r²SCAN+rVV10 run on polar orthorhombic (Pca21) Hf0.5Zr0.5O2 with La on 6.25% of the cation sites, Si on 3.12% of the cation sites and compensating vacancies on 1.56% of the O sites, stress-free, one quasi-random Zr15Hf14La2SiO63 cell, uniform polarization reversal through the tetragonal structure (remark: includes an atom's hop to another site) finished: transition-state cell volume normalised by the number of cation sites = 34.53 Å³, calculated bandgap (at the transition state) = 4.34 eV
r²SCAN+rVV10 run on (Be, Si)-codoped w-GaN with Be on 8.33% and Si on 8.33% of cation sites, zero stress, one Ga40Be4Si4N48 special quasirandom structure (SQS) finished: crystal volume per cation-sublattice site = 21.61 Å³, axial ratio = 1.629, mean wurtzite internal parameter u = 0.3773
r²SCAN+rVV10 run on wurtzite Al0.67Sc0.33N with Ti on 12.5% of the cation sites and compensating vacancies on 4.17% of the cation sites, stress-free, one quasi-random Al24Sc16Ti6N48 cell, lowest unconstrained path found for polarization reversal in 48 formula units (remark: the saddle is unconfirmed) finished: transition-state cell volume normalised by the number of cation sites = 22.45 Å³, c/a at the transition state = 1.269, calculated bandgap (at the transition state) = 1.55 eV
r²SCAN+rVV10 run on sphalerite-structure Al0.83Sc0.17N:Y (12.5 at.% of cations), zero stress, one Al34Sc8Y6N48 special quasirandom structure (SQS) finished: crystal volume per cation-sublattice site = 23.65 Å³
r²SCAN+rVV10 run on Ca-Ta co-doped h-BN-like AlN (4.17% Ca, 2.08% Ta of cation sites), constrained to be planar, zero stress, one Al45Ca2TaN48 special quasirandom structure (SQS) finished: crystal volume per cation-sublattice site = 20.04 Å³, axial ratio = 1.258
r²SCAN+rVV10 run on cerium-doped ZrO2, antipolar orthorhombic phase (Pbca), dopant concentration 6.25% of cation sites, polar-phase (001) in-plane lattice, ε∥ = +1%, this phase in its lowest-energy epitaxial orientation, single quasirandom Zr30Ce2O64 supercell finished: crystal volume per cation-sublattice site = 34.46 Å³, average biaxial film stress σf (compressive negative) = 3.5 GPa
r²SCAN+rVV10 run on wurtzite AlN with Ca on 4.17% of the cation sites and Zr on 4.17% of the cation sites, stress-free, one quasi-random Al44Ca2Zr2N48 cell, uniform polarization reversal through the layered hexagonal structure finished: transition-state cell volume normalised by the number of cation sites = 20.47 Å³, c/a at the transition state = 1.294, calculated bandgap (at the transition state) = 2.87 eV
r²SCAN+rVV10 run on wurtzite ZnO with Ca on 50% of the cation sites, stress-free, one quasi-random Zn24Ca24O48 cell, uniform polarization reversal through the layered hexagonal structure finished: transition-state cell volume normalised by the number of cation sites = 27.28 Å³, c/a at the transition state = 1.276, calculated bandgap (at the transition state) = 2.29 eV
r²SCAN+rVV10 run on tetragonal polymorph of HfO2 (P42/nmc) with titanium replacing 3.12% of the host cations, zero stress, one Hf31TiO64 special quasirandom structure (SQS) finished: crystal volume per cation-sublattice site = 32.90 Å³
r²SCAN+rVV10 run on O-deficient, Gd-doped monoclinic ZrO2 (P21/c), 6.25% of cation sites holding Gd and 1.56% of O sites empty for charge neutrality, polar-phase (111) in-plane lattice, ε∥ = +1%, this phase in its lowest-energy epitaxial orientation, single quasirandom Zr30Gd2O63 supercell finished: crystal volume per cation-sublattice site = 34.00 Å³, average biaxial film stress σf (compressive negative) = -4.7 GPa
r²SCAN+rVV10 run on Mg-substituted polar orthorhombic ZrO2 with Mg on 9.38% of cation sites and 4.69% of the O sites vacant to compensate it, unstressed, one Zr29Mg3O61 SQS, uniform polarization inversion, SA-type oxygen displacement across the cation planes, Pbcm structure on the path (remark: a more distorted form of the stress-free polar phase is lower) finished: transition-state cell volume normalised by the number of cation sites = 33.04 Å³, calculated bandgap (at the transition state) = 3.57 eV
r²SCAN+rVV10 run on polar orthorhombic (Pca21) ZrO2 with Ca on 6.25% of the cation sites and compensating vacancies on 3.12% of the O sites, stress-free, one quasi-random Zr30Ca2O62 cell (remark: the polar phase is strongly distorted) finished: crystal volume per cation-sublattice site = 34.11 Å³, mean polar displacement of the anions from their fluorite sites = 0.177 angstrom
r²SCAN+rVV10 run on polar orthorhombic ZrO2 (space group Pca2_1) with 6.25% of the cations replaced by Y and 6.25% by Nb, unstressed, a single quasi-random Zr28Y2Nb2O64 supercell, uniform P reversal in which polar and spacer layers trade places finished: transition-state cell volume normalised by the number of cation sites = 34.19 Å³, calculated bandgap (at the transition state) = 3.65 eV
r²SCAN+rVV10 run on P6_3mc AlN, -1% biaxially strained (0001) film, concerted polarization flip through the flat-layered hexagonal structure finished: transition-state cell volume normalised by the number of cation sites = 18.16 Å³, c/a at the transition state = 1.446, calculated bandgap (at the transition state) = 4.38 eV
r²SCAN+rVV10 run on magnesium-doped Hf0.5Zr0.5O2, antipolar orthorhombic phase (Pbca), 3.12% of cation sites doped, 1.56% of oxygen sites vacant as compensation, polar-phase (001) in-plane lattice, ε∥ = -3%, this phase in its lowest-energy epitaxial orientation, single quasirandom Zr16Hf15MgO63 supercell finished: crystal volume per cation-sublattice site = 32.81 Å³, average biaxial film stress σf (compressive negative) = -4.3 GPa
r²SCAN+rVV10 run on Al-substituted polar orthorhombic Hf0.5Zr0.5O2 with Al on 6.25% of cation sites and 1.56% of the O sites vacant to compensate it, polar-phase (111) in-plane lattice, ε∥ = 0%, this phase in its lowest-energy epitaxial orientation, single quasirandom Hf15Zr15Al2O63 supercell finished: crystal volume per cation-sublattice site = 33.21 Å³, average biaxial film stress σf (compressive negative) = -0.1 GPa
r²SCAN+rVV10 run on wurtzite GaN with Er on 41.7% of the cation sites, stress-free, one quasi-random Ga28Er20N48 cell, uniform polarization reversal through the layered hexagonal structure (remark: 4f levels left out) finished: transition-state cell volume normalised by the number of cation sites = 26.69 Å³, c/a at the transition state = 1.320, calculated bandgap (at the transition state) = 1.53 eV
r²SCAN+rVV10 run on wurtzite GaN with Er on 50% of the cation sites, stress-free, one quasi-random Ga24Er24N48 cell finished: crystal volume per cation-sublattice site = 28.09 Å³, axial ratio = 1.484, mean wurtzite internal parameter u = 0.4041
r²SCAN+rVV10 run on HfO2:(Ta,N) in the polar Pca2₁ phase, 12.5% cation-site Ta and 6.25% anion-site N, σ = 0, Hf28Ta4O60N4 SQS (one configuration), lowest path found for P reversal of 32 f.u., no constraint on the path finished: transition-state cell volume normalised by the number of cation sites = 32.65 Å³, calculated bandgap (at the transition state) = 3.51 eV
r²SCAN+rVV10 run on zinc blende Al0.75Sc0.25N with B on 8.33% of the cation sites, stress-free, one quasi-random Al32Sc12B4N48 cell finished: crystal volume per cation-sublattice site = 22.01 Å³
r²SCAN+rVV10 run on HfO2:(Gd,F) in the polar Pca2₁ phase, 6.25% cation-site Gd and 3.12% anion-site F, zero stress, one Hf30Gd2O62F2 special quasirandom structure (SQS) finished: crystal volume per cation-sublattice site = 33.64 Å³, mean polar displacement of the anions from their fluorite sites = 0.280 angstrom
r²SCAN+rVV10 run on gadolinium- and scandium-doped Pca2_1 Hf0.5Zr0.5O2 with the two dopants on 6.25% and 6.25% of the cation sites respectively and 3.12% of the O sites vacant for charge compensation, zero stress, one Hf14Zr14Gd2Sc2O62 special quasirandom structure (SQS) (remark: the polar phase is strongly distorted) finished: crystal volume per cation-sublattice site = 33.82 Å³, mean polar displacement of the anions from their fluorite sites = 0.186 angstrom
r²SCAN+rVV10 run on (Zn, Si)-codoped w-Al0.67Sc0.33N with Zn on 8.33% and Si on 8.33% of cation sites, zero stress, one Al24Sc16Si4Zn4N48 special quasirandom structure (SQS) finished: crystal volume per cation-sublattice site = 23.03 Å³, axial ratio = 1.542, mean wurtzite internal parameter u = 0.3929
r²SCAN+rVV10 run on polar orthorhombic HfO2 (space group Pca2_1) with 3.12% of the cations replaced by Y and 3.12% by Ta, unstressed, one Hf30YTaO64 SQS, uniform polarization inversion, SA-type oxygen displacement across the cation planes, Pbcm structure on the path finished: transition-state cell volume normalised by the number of cation sites = 32.40 Å³, calculated bandgap (at the transition state) = 4.31 eV